Computed values

r2SCAN+rVV10 gives the etch step F2(g) → F (on a further Ge and a further Si) + F (on the site's own Si), with the surface's Ge-Si parted (the first reaction of F2 near the Si-Ge dimer bond of (*Ge)2(*GeF)SiF) on Si₀.₅Ge₀.₅(100) (2×1) reconstruction with one F on each atom of the dimers (near the site: one Ge atom starts bonded to F at 1.74, Si at 2.40, Si at 2.41, Si at 2.46 Å, 1.22 nm² cell) (remark: one random arrangement of the alloy; the saddle may be that of another motion) a F-F distance at the transition state (a bond that the reaction breaks) of 1.40 Å and a lower bound on the transition state's imaginary frequency of 67 cm-1.